The band of the bend of CH bonded to two C and N (mixed with the rock of CH3 bonded to C; C-C stretch of CH3 bonded to C; the lower in wavenumber of 2 such; 2 modes per cell) at the reacting site after the step SiH3(NiPr2) → SiH3* + NiPr2* on adsorbate-free Mo(110) (in-plane cell area of 1.1 nm²) was studied in r²SCAN+rVV10 (remark: the product may have lower forms), where its contrib. of named motion to band equals 45 %.
Within r²SCAN+rVV10, the band of the torsion of OH bonded to Si (mixed with the C-C stretch of CH3 bonded to C; the higher in wavenumber of 2 such; one mode per cell) at the reacting site after the step O-H* + Hf(NEtMe)4 → O-Hf(NEtMe)3* + HNEtMe on amorphous SiO2 with 4.1 OH/nm² (in-plane cell area of 1.5 nm²) (remark: one small patch, and a learned potential made the glass; the product may have lower forms) is found to have a contrib. of named motion to band of 55 %.
The band of the wag of NH2 bonded to Hf and Si (one mode per cell) at the reacting site after the step N-Hf(NH2)(NMe2)2* + NH3 → N-Hf(NH2)2(NMe2)* + HNMe2 (earlier: Hf(NMe2)4 binds at N-H and loses NMe2 as HNMe2, then NH3 replaces the grafted group's NMe2 with NH2, releasing HNMe2) on β-Si3N4(0001) surface terminated with 6.0 NH2 and 6.0 NH per nm² (in-plane cell area of 1.5 nm²) was studied in r²SCAN+rVV10 (remark: the product may have lower forms), where its contrib. of named motion to band equals 70 %.
The band of the bend of CH bonded to two C, Pt and Ru (the highest in wavenumber of 8 such; one mode per cell) at the reacting site after the step Pt(MeCp)Me3 → C9H15Pt* + H* (Pt(MeCp)Me3 dissociates at a C-H bond of the ring's methyl) on adsorbate-free Ru(0001) (in-plane cell area of 1.0 nm²) was studied in r²SCAN+rVV10 (remark: the product may have lower forms), where its contrib. of named motion to band equals 48 %.